DFT results

At the r2SCAN level, the (111) face of cubic Ni2Mg3Ge (Fd-3m) (treated as non-magnetic) shows a specific surface energy of 1.23 J/m^2. At the r2SCAN level, the (100) surface of NbGe (P213) shows a specific surface energy of 1.78 J/m^2.